Calculated properties

K3LiSi4 (Pnma, no. 62), (001) face, outermost layer 2 K, subsurface KSi, from the bulk band edges by HSE => ionization potential (IP) 2.7 eV
Ag2AlBSe4 (I-4, no. 82), (110) face, outermost layer Se, subsurface AgB, from the bulk band edges by HSE => ionization potential (IP) 6.1 eV
W3Se2S4 (P3m1, no. 156), (0001) face, outermost layer S, subsurface W, S, S, W, S and Se, from the bulk band edges by HSE => ionization potential (IP) 5.4 eV
Sr6Bi2AsP (P2_1/c, no. 14), (010) face, outermost layer 2 Sr, subsurface Bi, from the bulk band edges by HSE => ionization potential (IP) 2.6 eV
ThNiSn (F-43m), (100) surface, ending in half a plane of Ni over ThSn, from the bulk band edges by r²SCAN => ionization potential (IP) 4.1 eV
NaNd3GeS7 (P63), (10-10) surface, ending in half a plane of Na over S, from the bulk band edges by r²SCAN (remark: 4f levels left out) => ionization potential (IP) 4.3 eV
K2NaTlF6 (Fm-3m, no. 225), (100) face, outermost layer half a plane of K2F2, subsurface NaTlF4, from the bulk band edges by HSE => ionization potential (IP) 8.2 eV
LaZn2PN4 (I-42m, no. 121), (101) face, outermost layer half a plane of La, subsurface N, from the bulk band edges by r²SCAN => ionization potential (IP) 3.0 eV
CaLa2Se4 (I-42d), (001) surface, ending in half a plane of Ca over 2 Se, from the bulk band edges by HSE => ionization potential (IP) 5.0 eV
Cs2GeSe3 (C2/m, no. 12), (20-1) face, outermost layer Cs, subsurface Se, from the bulk band edges by HSE => ionization potential (IP) 3.8 eV
Sr2Ru3O8 (C2/m), (31-1) surface, ending in O over O and Ru, from the bulk band edges by HSE => ionization potential (IP) 5.5 eV
tetragonal YOF, (001) face, outermost layer F, subsurface Y, from the bulk band edges by HSE => ionization potential (IP) 11.8 eV
betaII-Li2MnSiO4, (010) face, outermost layer Li2O2, subsurface MnSiO, from the bulk band edges by r2SCAN+U => ionization potential (IP) 5.3 eV
BaCdSbF (P4/nmm, no. 129), (101) face, outermost layer Sb, subsurface CdF, from the bulk band edges by r2SCAN+rVV10 => ionization potential (IP) 4.3 eV
Cu3VTe3S (R3m, no. 160), (11-20) face, outermost layer CuTe, subsurface CuVTeS, from the bulk band edges by HSE => ionization potential (IP) 4.5 eV
Hf7ZrO16 (I-4m2), (001) surface, ending in 4 O over Hf3Zr, from the bulk band edges by r²SCAN => ionization potential (IP) 8.3 eV